Computed values

RPBE gives a Si dangling bond backed by two O and one Si near the SiO2/Si(001) interface (model 2) (0.9 Å into the amorphous SiO2 from interface 1, total charge 0, reaction: Si-F + H2O → Si-OH + HF) (remark: one path at one site in one model; not checked against measurements) a forward barrier of 1.53 eV.
HISS gives a non-defective Hf-O bond near the HfO2-on-Si(001) interface (1.7 Å into the amorphous HfO2 from interface 1, the upper (001) face of Si against HfO2, total charge 0, reaction: Hf-O + NH3 → Hf-NH2 + H-O) (remark: one path at one site in one model; the bonds that change differ from those named; not checked against measurements) a forward barrier of 1.49 eV, a reverse barrier of 0.43 eV and a reaction energy (final less initial state) of 1.06 eV.